formula, case, functional, remark, result
perovskite-type SrTiO3, "(110) film at -2% biaxial strain, space group Imma, pseudocubic axes a ≤ b, single domain at 0 K and fixed strain", LDA, the same calculation in r2SCAN+rVV10 missed its lab check; functionals disagree on whether it's polar; omits the quantum motion that keeps real SrTiO3 non-polar, effective out-of-plane k value over ±1 MV/cm 200; out-of-plane polarization change ΔP⊥ under an applied field of 1 MV/cm 17.64 μC/cm2; dielectric energy storage density under a field of 1 MV/cm perpendicular to the film 6.57 J/cm³
Ruddlesden-Popper Sr3Ti2O7 with 1 Ti replaced by Zr per 2 formula units, "stress-free, space group C2, the ideal Ruddlesden-Popper cell's axes a ≤ b, single domain at 0 K and fixed strain", PBEsol, "the same calculation in r2SCAN+rVV10 missed its lab check; the cell is polar, so this may be a frozen ferroelectric's response; its symmetry isn't settled", secant permittivity along b between ±1 MV/cm 126; b-axis polarisation at 1 MV/cm relative to zero field 11.05 μC/cm2; stored energy density ∫E dP from 0 to 1 MV/cm along b 3.91 J/cm³